Calculations on CuSnO2 (space group P4mm, #99) (+3% uniaxial strain along [001]) with PW91 yield a near-Fermi-level density of states (DOS, window half-width ≈ 0.2 eV) of 0.416 states/eV per atom and a mean Fermi speed of 3.373 10⁵ m/s.
Calculations on Sc2Pd3Al3 (space group P-4m2) (+2.25% biaxial strain in the (001) plane, other dimensions held) with PBEsol yield a near-Fermi-level density of states (DOS, window half-width ≈ 0.2 eV) of 0.770 states/eV per atom, a strain energy per atom of 13.08 meV/atom and a ⟨σ∥⟩ (tension positive) of 5.401 GPa.
Calculations on fcc Ir (space group Fm-3m) (at 10 GPa) with PBEsol yield a near-Fermi-level density of states (DOS, window half-width ≈ 0.2 eV) of 0.859 states/eV per atom and a mean Fermi speed of 8.284 10⁵ m/s.
Calculations on Hf2Ta3C5 (space group C2/m) (on the lattice of Ti2Ta3C5) with r2SCAN yield a near-Fermi-level density of states (DOS, window half-width ≈ 0.2 eV) of 0.233 states/eV per atom.
With WC, we obtain for TaNbC2 (space group P4/mmm, #123) (+1.5% uniaxial strain along [110]) a near-Fermi-level density of states (DOS, window half-width ≈ 0.2 eV) of 0.342 states/eV per atom, a mean Fermi speed of 8.451 10⁵ m/s, a strain energy per atom of 4.269 meV/atom and a uniaxial stress (tension positive) of 8.514 GPa.
With PBEsol, we obtain for In2CuP (space group Cmcm, #63) (on the lattice of Na2CuP) (remark: doubtful) a near-Fermi-level density of states (DOS, window half-width ≈ 0.2 eV) of 0.398 states/eV per atom.
With r2SCAN+rVV10, we obtain for La2IrAuSi2 (space group Imm2, #44) a near-Fermi-level density of states (DOS, window half-width ≈ 0.2 eV) of 0.604 states/eV per atom.
With PBEsol, we obtain for Ba2ZrTaO6 (space group P4/mmm, #123) a near-Fermi-level density of states (DOS, window half-width ≈ 0.2 eV) of 0.211 states/eV per atom.